First-principles data

* C in Fd-3m, S on C's site next to interstitial H, charge -1, atom: S with 1 H at 1.28 Å and 4 C at 1.71 to 1.86 Å, part of the defect: PBEsol ΔSCF on r2SCAN geometries (remark: such values missed their lab check, which had only other elements; one k-point can split like atoms by about 0.3 eV) S 2p binding energy minus that of sulfur substituting for carbon in charge state +2 -6.93 eV
* monoclinic hafnia, S dopant on an O site, charge +4, on the O site with 3 Hf at 2.04 to 2.14 Å, atom: S with 2 O at 1.63 to 1.68 Å and 4 Hf at 2.51 to 3.25 Å, part of the defect: HSE06 ΔSCF on r2SCAN geometries (remark: such values missed their lab check, which had only other elements; metastable, as the same atoms form a lower defect) S 2p binding energy minus that of sulfur substituting for oxygen in charge state 0 6.24 eV